Computed values

With r2SCAN+D3(BJ), we obtain for tetragonal CePdAl3 a density of electronic states g(E) within roughly 0.2 eV on either side of the Fermi level of 1.171 states/eV per atom.

With r2SCAN, we obtain for Ta2TiNi3Al18 (C2) an average distance from Ti to its 12 nearest neighbors of 2.811 Å and an average distance from Ta to its 12 nearest neighbors of 2.787 Å.

With HSE06, we obtain for the (010) surface of Sn3GeO8 (Immm) (9.9 Å film) an EA of 6.3 eV.

With HSE06, we obtain for radium oxide(110) (Fm-3m) (16.0 Å slab) a calculated direct band gap of 2.393 eV.

Calculations on substitutional Ru on the Sb site (Ru_Sb) in SnSb2Te4 (R-3m) (substitution level 1/8) with rVV10 yield an energy of substitution of 0.9 eV.

Calculations on PtNi2(100) (C2/m) (11.6 Å slab) with PBEsol yield an E_vac − EF of 4.9 eV.

With HSE06, we obtain for the (10-10) surface of Ta3W4Mo2 (P-3m1) (7.8 Å film) (remark: doubtful: it includes the strain energy of another functional's geometry) a surface energy σ of 3.6 J/m^2.

With LDA, we obtain for the neutral P vacancy (V_P) (site 1 of 6) in Ga2B5P6Sb (R3m) (42-atom simulation cell, with respect to the elemental phases) (remark: doubtful: it includes the strain energy of another functional's geometry) an E_f of 2.8 eV.

With LDA, we obtain for Ca2PtAs2(001) (C2/m) (9.6 Å slab) (remark: doubtful: it includes the strain energy of another functional's geometry) a surface energy σ of 0.8 J/m^2.

Calculations on a sheet of RuI3 (R-3) (1 layer) with r2SCAN+rVV10+SOC (remark: doubtful: it includes the strain energy of another functional's geometry) yield a formation enthalpy of -0.4 eV atom⁻¹.

With r2SCAN, we obtain for SrSc2In3(101) (P4/mmm) (10.4 Å slab) a density of electronic states g(E) within roughly 0.2 eV on either side of the Fermi level of 0.618 states/eV per atom.

With r2SCAN+D3(BJ), we obtain for ordered GaTe0.25Se0.75 (P2_1/m) a lattice parameter a of 6.638 Å, a cell length b of 3.840 Å and a unit-cell edge length c of 16.44 Å.

Calculations on the (100) surface of Ag2AsSe3 (Imm2) (9.1 Å film) with MS0 (remark: doubtful: it includes the strain energy of another functional's geometry) yield a surface energy σ of 0.1 J/m^2.

Calculations on PtAu3(11-20) (R-3m) (5.7 Å slab) with PBEsol yield a surface energy σ of 1.5 J/m^2.

With LDA, we obtain for CaNi2Ga(10-10) (P6_3/mmc) (10.6 Å slab) (remark: doubtful) a density of electronic states g(E) within roughly 0.2 eV on either side of the Fermi level of 0.826 states/eV per atom.

With PBEsol, we obtain for Ba2CuZn(11-20) (R3m) (8.9 Å slab) a density of electronic states g(E) within roughly 0.2 eV on either side of the Fermi level of 0.953 states/eV per atom.